Simulation summary

Task: estimate the r2SCAN+rVV10 result for LaCuOS (space group P4/nmm).
Answer: cohesive energy 5.87 eV per atom